We ran PET-OMat-S (machine-learned potential) on ScRhPdCd (#216) and found that its formation enthalpy is -0.7 eV/atom.

We ran WC on ordered SrMgSi<sub>0.5</sub>Ge<sub>0.5</sub> (#26) and found that its formation enthalpy is -0.6 eV/atom.

When Sr4TiSnO8 (C2/m) is calculated with MACE-MPA-0 (machine-learned potential), the formation enthalpy is -2.9 eV/atom.

When YNbN<sub>2</sub> (#194) is calculated with RPA@r2SCAN, the formation enthalpy is -1.6 eV/atom.

When ordered Sr<sub>0.5</sub>Ca<sub>0.5</sub>NiC (#69) is calculated with DFT-PBEsol, the formation enthalpy is 0.1 eV/atom.

When SrS<sub>4</sub> (strontium tetrasulfide) (#10) is calculated with DFT-HSE06 (remark: doubtful: it relaxed to a cell whose proportions differ from the given one's by over 8%), the formation enthalpy is -0.6 eV/atom.

We ran DFT-HSE06 on Zr<sub>2</sub>Ru<sub>3</sub>Sn (#164) and found that its formation enthalpy is -0.9 eV/atom.

We ran r2SCAN+D3(BJ)-ATM on Sc4In2AlN7 (R3m) and found that its formation enthalpy is -1.4 eV/atom.